Simulation summary

HSE12s gives Na4H4TeSSe2 in Cm a calculated band gap E_g of 3.55 eV. HSE12 gives Ru2NiAl3 in P4/mmm a calculated band gap E_g of 0.00 eV. DFT (PBEsol) predicts that HfMoSi2C4 in P3m1 ((0001) in-plane biaxial strain of -1%) has a calculated band gap E_g of 0.00 eV. DFT (PBEsol) gives K4ZnSb2 in R-3m a calculated band gap E_g of 0.93 eV.